DFT results

[HSE06 on r²SCAN geometries] underdense amorphous InGaZnO4 of density 4.75 g/cm³, In atom (bonded to 5 O; to 4 O without the defect; 2.79 Å from the defect) at interstitial H (charge -1; as a hydroxyl; nearest metals Ga at 2.4 Å, Zn at 2.6 Å, In at 2.8 Å, Zn at 3.3 Å and Zn at 3.4 Å) (remark: such values missed their lab check, which had only other elements; a learned potential made the glass; metals trap two of the electrons, and in HSE06 such forms are almost never as stable as charge +1; includes a lasting rearrangement of the glass): C_Q(¹¹⁵In) = 320 MHz
[HSE06 on r²SCAN geometries] amorphous multicomponent oxide with In, Ga and Zn cations in a mole ratio of 2:1:1, In atom (bonded to 6 O; 3.86 Å from the defect) at an O vacancy (charge 0; the missing O was bonded to 1 In, 1 Ga and 2 Zn; nearest metals In at 1.5 Å, Ga at 1.8 Å, Zn at 1.8 Å, Zn at 2.8 Å and Ga at 3.7 Å) (remark: such values missed their lab check, which had only other elements; a learned potential made the glass): C_Q(¹¹⁵In) = 157 MHz
[r²SCAN] In2O3 in the amorphous phase, In atom (bonded to 6 O at 2.05 to 2.31 Å), defect-free, quenched sample 4 (remark: such values missed their lab check, which had only other elements; a learned potential made the glass): C_Q(¹¹⁵In) = -173 MHz, EFG asymmetry parameter η = 0.87
[r²SCAN] amorphous multicomponent oxide with In, Ga and Zn cations in a mole ratio of 4:2:3, In atom (with a share of the trapped electrons; neighbours O at 2.09, 2.20, 2.20 and 2.33 Å; nearest metal In at 2.75 Å; 2.15 Å from the defect) at an O vacancy holding one H (charge -1; as H on metal; the missing O was bonded to 3 In; nearest metals In at 1.7 Å, In at 2.1 Å, In at 2.3 Å, Ga at 3.0 Å and Zn at 3.1 Å) (remark: such values missed their lab check, which had only other elements; a learned potential made the glass; it may ionize in a larger cell; metals trap two of the electrons, and in HSE06 such forms are almost never as stable as charge +1): C_Q(¹¹⁵In) = -212 MHz, EFG asymmetry parameter η = 0.42